crystal & space group & case & method & ⟨ε_⊥⟩ [%] \\
\hline
Y2SiWO8 & I-4, #82 & uniaxial strain ∥ [001]: +1.5% & GGA-PBEsol & -0.334 \\